{"compound": "indium gallium oxide (amorphous, 1 In per 2 Ga)", "system": "O atom (neighbours Ga at 1.83 Å (which has 4 O), In at 2.12 Å (5 O), In at 2.17 Å (5 O); 2.51 Å from the defect) at an O vacancy holding one H (charge +1; as H on metal; the missing O was bonded to 2 In and 1 Ga; nearest metals Ga at 1.7 Å, In at 2.1 Å, In at 2.3 Å, Ga at 3.4 Å and Ga at 3.5 Å)", "method": "r²SCAN ΔSCF", "remark": "not checked against measurements; a learned potential made the glass; without the cell's charged background, about 0.2 eV higher per unit of positive charge", "O 1s core-level shift (CLS) from the mean O binding energy in the pristine film [eV]": 0.01}
{"compound": "wurtzite GaN with Mg on 16.7% of the cation sites and Ti on 16.7% of the cation sites", "system": "(0001) film at +2% biaxial strain, one quasi-random Ga32Mg8Ti8N48 cell, single domain", "method": "r²SCAN+rVV10", "remark": "this method missed its lab check", "d33,eff of a clamped film along the film normal [pm/V]": 6.67}
{"compound": "amorphous In-Ga oxide (In:Ga = 2:1)", "system": "O atom (neighbours Ga at 1.84 Å (which has 4 O), Ga at 1.86 Å (5 O), In at 2.05 Å (6 O); 3.53 Å from the defect) at an O vacancy with one H 4.3 Å away (charge -1; as H on metal; the missing O was bonded to 2 In and 1 Ga; the metals nearest to the vacant site are In at 1.8 Å, In at 2.0 Å, In at 2.2 Å, In at 2.3 Å and In at 3.8 Å)", "method": "DFT (r2SCAN)", "remark": "such values missed their lab check; a learned potential made the glass; it may ionize in a larger cell; metals trap two of the electrons, and in HSE06 such forms are almost never as stable as charge +1", "¹⁷O quadrupolar coupling constant C_Q [MHz]": 4.72, "quadrupolar asymmetry": 0.43}
{"compound": "amorphous Ga-Zn oxide (Ga:Zn = 1:2)", "system": "H atom (of a hydroxyl; nearest O at 0.969 and 2.12 Å; its O has Ga at 1.89 Å (which has 4 O), Zn at 2.03 Å (4 O)) at interstitial H (charge -1; as a hydroxyl; nearest metals Ga at 2.5 Å, Zn at 2.6 Å, Ga at 2.7 Å, Zn at 2.7 Å and Zn at 2.7 Å)", "method": "LAK on r²SCAN geometries", "remark": "such values missed their lab check, which had only other elements; a learned potential made the glass; metals trap two of the electrons, and in HSE06 such forms are almost never as stable as charge +1", "²H quadrupolar coupling constant (C_Q) [MHz]": 0.282, "quadrupolar asymmetry": 0.07}
{"compound": "α-cristobalite SiO₂ (101) slab, NH₂ coverage 4.9 nm⁻²", "system": "etch step (*O)2SiF2 + H2O(g) → (*O)SiF2(OH) + *OH (H2O breaking the Si-O back bond; once the site has reacted with 1 HF), simulation cell of 1.63 nm²", "method": "HSE06-D3(BJ)//r²SCAN+rVV10", "remark": "r2SCAN+rVV10 missed its lab check on barriers; the surface is metastable, as it has a lower form", "forward barrier from the adsorbed state [eV]": 1.37, "saddle-point energy relative to the separated-reactant asymptote [eV]": 0.93, "back-reaction barrier [eV]": 0.79}
{"compound": "oxygen interstitial near the heterointerface of an amorphous HfO₂ film on amorphous Al₂O₃", "system": "a-HfO₂ side, 5.8 Å from interface 1, nearest neighbors 3 Hf and 1 O (q = +2), 4 Hf (q = -2)", "method": "hybrid DFT (HSE06)", "remark": "one site in one model; this method missed its lab check", "defect level (+2/0) above EV of a-HfO₂ [eV]": 1.08, "trap level (+2/0) below EC of a-HfO₂ [eV]": 4.47, "defect level (+2/0) above EV of a-Al₂O₃ [eV]": 1.26, "trap level (+2/0) below EC of a-Al₂O₃ [eV]": 4.18}
{"compound": "amorphous In-Ga-Zn-O (In:Ga:Zn = 4:1:1)", "system": "O atom (bonded to 2 In and 1 Zn at 1.96 to 2.05 Å), undefected host, quenched structure no. 5", "method": "HSE06 on r²SCAN geometries", "remark": "such values missed their lab check; a learned potential made the glass", "¹⁷O quadrupolar coupling constant C_Q [MHz]": 4.92}
{"compound": "adsorbate-free β-Si₃N₄(0001)", "system": "Cl atom (in Cl3Si; bonded to Si; one of 3 alike) of the adsorbed product of the step SiCl3* → SiCl2* + Cl* (earlier: Si2Cl6 dissociates at its bond to SiCl3; SiCl3 = trichlorosilyl), adsorbed at an areal density of 0.67/nm²", "method": "HSE06 ΔSCF on r²SCAN+rVV10 geometries", "remark": "its lab check passed, but had no case like this; the surface is metastable, as it has a lower form; the product may have lower forms", "Cl 2p3/2 core ionization energy (relative to the vacuum level of the surface with no adsorbate, calibrated using one experimental peak) [eV]": 204.55}
{"compound": "hydroxylated α-Al₂O₃ substrate, (0001) face, bridging OH site density 15.3 nm⁻²", "system": "reaction O-AlMeCl* + O3 → O-AlCl(OOOMe)* (oxidant's insertion; following O-H* + AlMe2Cl → O-AlMeCl* + CH4; the grafted Al is bonded to one O and two OH of the surface), A = 1.37 nm² per surface cell", "method": "r²SCAN+rVV10", "remark": "not checked against measurements; a barrierless path may exist; a higher saddle may lie on the way; one determinant describes ozone poorly; the saddle covers only a later part of the step; the saddle covers only part of the step", "reverse barrier height Eb,rev [eV]": 2.00}
{"compound": "elementary step H₂O* → OH* + H* on the Ru(10-15) surface precovered by 1.2 chd nm⁻²", "system": "1.69 nm² cell, chd: 1,3-cyclohexadiene", "method": "r²SCAN+rVV10//rev-vdW-DF2", "remark": "not checked against measurements", "reaction energy at infinite separation of the adsorbed species [eV]": -0.94}
{"compound": "GeSe₂ (amorphous)", "system": "one CH4 molecule, at the bottleneck of one simulation cell, centered 2.5 Å from the nearest atom of the unperturbed glass, shortest guest–host contact H···Se 2.51 Å", "method": "r²SCAN+rVV10", "remark": "a learned potential made the glass", "hop length [Å]": 5.4, "maximum net host-atom displacement Δr_max for the jump [Å]": 1.0, "ΔE‡ for that one hop from the shallower to the deeper site (coarser settings) [eV]": 0.50, "energy barrier for that single jump from its lower-energy side at coarser settings [eV]": 1.16}
{"compound": "monoclinic HfO₂", "system": "lutetium incorporated on the hafnium sublattice complexed with aluminum incorporated on the hafnium sublattice (LuHf–AlHf), charge -1, spin 1/2, about C1 symmetry, nucleus: Hf with 7 O at 2.02 to 2.30 Å, 2.14 Å from the atom with the most spin", "method": "r²SCAN on HSE06 geometries", "remark": "this charge is never the stable one; the isotropic part lacks core polarization", "isotropic component of the ¹⁷⁷Hf hyperfine tensor [MHz]": -19.9, "¹⁷⁷Hf anisotropic hyperfine parameter b (A∥ = a + 2b) [MHz]": 0.93}
{"compound": "rutile (O₂Ti)", "system": "fluorine incorporated on the oxygen sublattice complexed with aluminum incorporated on the titanium sublattice (FO–AlTi), +1 charge state, S = 1/2, symmetry close to C1", "method": "hybrid DFT (HSE06)", "sum of Al atomic spin populations [electrons]": -0.01, "sum of F atomic spin populations [electrons]": 0.00, "sum of O atomic spin populations [electrons]": 1.05, "sum of Ti atomic spin populations [electrons]": -0.04}
{"compound": "antiferrodistortive O₃SrTi", "system": "chromium incorporated on the titanium sublattice (CrTi), charge 0, spin 1, about C1 symmetry, nucleus: O with 1 Ti at 1.92 Å, 1 Cr at 1.96 Å and 2 Sr at 2.68 to 2.69 Å, 1.96 Å from the atom with the most spin", "method": "hybrid DFT (HSE06)", "remark": "some of the distortion may be the host's own", "smallest-magnitude principal value of the ¹⁷O hyperfine tensor [MHz]": -0.02, "principal component of A(¹⁷O) with the second-largest magnitude [MHz]": -0.64, "oxygen-17 hyperfine interaction tensor eigenvalue farthest from zero [MHz]": 5.61, "core-polarisation term of the isotropic ¹⁷O HFCC [MHz]": 1.27}
{"compound": "MgZnO₂ in space group Pmc2₁ doped to 2.6×10²¹ cm⁻³ with H on the O sublattice (6.25% of sites)", "system": "ordered alloy, periodic array of neutral dopants, site beside 2 Mg and 2 Zn, at the undoped r2SCAN lattice, site symmetry m, no spin-orbit coupling", "method": "DFT (r2SCAN)", "remark": "the same calculation in HSE06 missed its lab check; another form is close in energy, and other methods may prefer it", "calculated shift in band-gap energy when the undoped host is given as many electrons, balanced by a uniform positive background charge [eV]": -0.062, "shift of the absorption edge to higher energy in the dopant-free host with the same number of extra electrons in jellium [eV]": 1.539, "conductivity effective mass of the undoped host with an equal electron concentration in jellium [m_e]": 0.599, "bare free-carrier plasmon energy of the impurity-free host with the same number of added electrons in jellium [eV]": 2.47}
{"compound": "amorphous In-Ga-Zn-O (In:Ga:Zn = 1:3:6)", "system": "mean spectrum of 8 random O atoms, undefected host, quenched structure no. 7, broadening width 1 eV, energies corrected to reproduce the experimental peak in ZnO", "method": "LAK with a full core hole on r²SCAN geometries", "remark": "such values missed their lab check; a learned potential made the glass", "onset energy of the oxygen K-edge NEXAFS spectrum at the 0.25 Mb level [eV]": 531.83, "normalized first moment of the O K-edge XAS spectrum over 528–548 eV [eV]": 538.57, "photon energy at the only peak of the oxygen K-edge X-ray absorption spectrum [eV]": 535.1}
{"compound": "bixbyite In2O3", "space_group": "Ia-3", "system": "Mg on In's site next to Zn on In's site, charge -1, spin 1/2, on the In site with 6 O at a mean 2.18 Å and the In site with 6 O at a mean 2.19 Å, about C1 symmetry, nucleus: O with 1 Zn at 2.10 Å, 1 Mg at 2.12 Å and 2 In at 2.14 to 2.20 Å, 2.87 Å from the atom with the most spin", "method": "hybrid DFT (HSE06)", "remark": "this charge is never the stable one", "local p-channel spin population (PAW-sphere projection) [electrons]": 0.035}
{"compound": "bare zinc-blende ZnS(110)", "system": "recoil ejection of S from the surface, S atom 2.05 Å below the topmost atom, with 4 S-Zn bonds to the surface, recoil along the outward surface normal, 1.22 nm² cell, 0 K", "method": "DFT (r2SCAN)", "remark": "not checked against measurements", "single-point removal energy of neutral S with no geometry optimization [eV]": 7.34}
{"compound": "gas-phase ligand exchange Ni(acac)2 + SiH3N(CH3)2 → Ni(N(CH3)2)(acac) + SiH3OC(CH3)(CHC(CH3)(O))", "system": "acac: acetylacetonate", "method": "ωB97M-V//ωB97X-D3(BJ)", "remark": "not checked against measurements; a ground state's spin is unsure", "H(products) − H(reactants) at 298 K [kJ mol⁻¹]": 121.3, "ΔGr at 1 bar and 100 °C [kJ mol⁻¹]": 118.9, "ΔGr at 1 bar and 200 °C [kJ mol⁻¹]": 118.3, "ΔGr at 1 bar and 300 °C [kJ mol⁻¹]": 117.7, "ΔGr at 1 bar and 400 °C [kJ mol⁻¹]": 117.1}
{"compound": "gallium zinc oxide (amorphous, 1 Ga per 5 Zn)", "system": "O atom (neighbours Zn at 1.93 Å (which has 4 O), Zn at 1.96 Å (4 O), Zn at 2.06 Å (5 O), Zn at 2.07 Å (5 O)), undefected host, quenched structure no. 2, broadening width 1 eV, energies corrected to reproduce the experimental peak in ZnO", "method": "r²SCAN with a full core hole", "remark": "not checked against measurements; a learned potential made the glass", "O K-edge absorption cross section at the 1st of 4 peaks [Mb]": 0.83, "absolute height of the 2nd of 4 peaks in the oxygen K-edge absorption spectrum [Mb]": 0.88, "maximum cross-section of the 3rd of 4 peaks in the O K-edge absorption spectrum [Mb]": 0.53, "O K-edge absorption cross section at the 4th of 4 peaks [Mb]": 0.69}
{"compound": "ZnF₂(101) slab", "system": "reaction ZnCl2* → Zn vacancy + ZnCl2(g) at a top Zn atom (originally bonded to 5 F), surface area of 1.32 nm² per cell", "method": "r²SCAN+rVV10", "remark": "not checked against measurements; a state may be metastable", "energy change on desorption of the etch product [eV]": 3.08}
{"compound": "hydroxylated β-Ga2O3(010), with 5.8 terminal OH and 5.8 bridging OH per nm²", "system": "Mg atom (in C5H5Mg; bonded to 5 C, and to 3 O of the surface) of the adsorbed product of the step O-H* + MgCp2 → O-Mg(C5H5)* + CpH, coverage 0.73 per nm²", "method": "PBEsol ΔSCF on r²SCAN+rVV10 geometries", "remark": "its lab check passed, but had no case like this; its calibration, in a metal, may not carry over; the product may have lower forms", "Mg 2p3/2 core ionization energy (relative to the vacuum level of the surface with no adsorbate, calibrated using one experimental peak) [eV]": 55.05}
{"compound": "Cl_O-doped cubic SrTiO₃ (Pm-3m) at 4.17% O-site occupancy (2.1×10^21 cm^-3)", "system": "periodic dopants in charge state q = 0, undoped lattice parameters from r2SCAN, w/o SOC", "method": "DFT (r2SCAN)", "remark": "the same calculation in HSE06 missed its lab check; forms that distort the whole host were lower", "calculated shift in band-gap energy when the undoped host is given as many electrons, balanced by a uniform positive background charge [eV]": 0.177, "conductivity effective mass of the undoped host with an equal electron concentration in jellium [m_e]": 0.790, "bare free-carrier plasmon energy of the impurity-free host with the same number of added electrons in jellium [eV]": 1.91}
{"compound": "Cl diffusion along the Rh(111)/N-terminated WC-type TaN(0001) coincidence interface", "system": "16:13 heterointerface supercell, azimuthal angle 13.9°, misfit strain of 1.5% and 1.5% accommodated in TaN", "method": "DFT (r2SCAN)", "remark": "this method missed its lab check; an idealized interface", "segregation energy from the Rh lattice interior, most stable bulk site as reference (negative = stable segregation) [eV]": -1.73}
{"compound": "baddeleyite (O₂Zr)", "system": "niobium incorporated on the zirconium sublattice complexed with chlorine incorporated on the oxygen sublattice (NbZr–ClO), charge +1, spin 1/2, on the O site with 3 Zr at a mean 2.09 Å, about C1 symmetry, nucleus: Zr with 7 O at 2.04 to 2.26 Å, 3.35 Å from the atom with the most spin", "method": "r²SCAN on HSE06 geometries", "remark": "hardly checked against measurements for such a metal; the isotropic part lacks core polarization; in a test radical the isotropic part was over 25% off the all-electron value", "b(⁹¹Zr) (axial hf coupling, A∥ = a + 2b) [MHz]": 0.58}
{"compound": "gas-phase reaction Rh2Cl2(CO)4 → Rh2Cl2(CO)3 + CO", "method": "a collision-limit estimate on ωB97M-V//PBE0-D3(BJ) with Lindemann falloff", "remark": "not checked against measurements", "log10 of the upper limit to the rate constant in s⁻¹ at 300 °C in 100 Pa of N₂": 0.6}
{"compound": "SiO₂-capped Si₀.₇₅Ge₀.₂₅(001) pseudomorphically strained to silicon", "system": "Si atom (bonded to 3 Si at 2.35 to 2.43 Å; 2.0 Å from the defect's centre; 6.6 Å into the Si0.75Ge0.25 from the interface) at a Ge vacancy (charge -1; spin moment 1 μB; 7.7 Å into the Si0.75Ge0.25 from the interface) in a stack", "method": "HSE06 ΔSCF", "remark": "atoms' shifts narrowly missed their lab check; one small model of the interface; the alloy is an ordered stand-in; the mean of any spin-split line; the frozen core made Si's shifts 12% too large in test molecules", "XPS binding-energy shift of Si 2p from the same atom's defect-free value [eV]": -0.60}
{"compound": "N_2O≡Si• dangling bond with added S, near the Si₄O₅N₂/Si(001) interface", "system": "at a depth of 1.9 Å in amorphous Si₄O₅N₂ from interface 1", "method": "HISS", "remark": "one site in one model; the site was built around H, so may be tight; a lower structure may be missing; not checked against measurements", "passivation reaction energy (negative if exothermic) exchanging atoms with orthorhombic S8 (Fermi level at mid-gap of Si) [eV]": -0.12, "passivation energy using H₂S, liberating H₂, negative when exothermic, with EF at gap centre of Si [eV]": 0.37}
{"compound": "dissociation of adsorbed Si₂H₆ into 2 adsorbed SiH₃ on Mo(321) at a F precoverage of 10.8 nm⁻²", "system": "in-plane cell area 1.11 nm²", "method": "RPBE//rev-vdW-DF2", "remark": "an adsorbate has partly split; an adsorbed state may be short-lived; it may split as it lands; the layer rearranges into a higher form than its reference, and a lower one may exist; the barrier may be too low, as DFT didn't follow the whole path; the reactant is unbound in this method, so this means little", "transition-state energy relative to the adsorbed reactant [eV]": 0.76}
{"compound": "gaseous AlBr3(thf)", "system": "name: tribromo(tetrahydrofuran)aluminium", "method": "binary-encounter-Bethe (BEB) theory on Hartree-Fock orbitals with an ωB97M-V threshold", "remark": "this method missed its lab check", "maximum of the total ionization cross section σ_ion(E) for electron collisions [Å²]": 24.7}
{"compound": "an extra Sn atom in hydrogenated amorphous silicon carbide (SiC:H) with 42% H", "system": "charge +2, Fermi level at mid-gap, mean over cells' lowest sites", "method": "DFT (r2SCAN)", "remark": "not checked against measurements; the glass is a bond-switching model", "solution energy with bulk tin as the reference state [eV]": 4.75, "solution energy with a gas-phase Sn atom as reference [eV]": 1.62}
{"compound": "amorphous In-Ga-Zn-O (In:Ga:Zn = 2:3:1)", "system": "O atom (bonded to 4 In; to 3 In without the defect; 3.41 Å from the defect) at an O vacancy with one H 4.2 Å away (charge -1; as H on metal; the missing O was bonded to 2 In and 2 Ga; the metals nearest to the vacant site are In at 1.6 Å, Zn at 1.8 Å, Ga at 1.9 Å, Ga at 3.1 Å and Ga at 3.6 Å)", "method": "HSE06 on r²SCAN geometries", "remark": "such values missed their lab check; a learned potential made the glass; it may ionize in a larger cell; metals trap two of the electrons, and in HSE06 such forms are almost never as stable as charge +1", "¹⁷O quadrupolar coupling constant C_Q [MHz]": 2.91}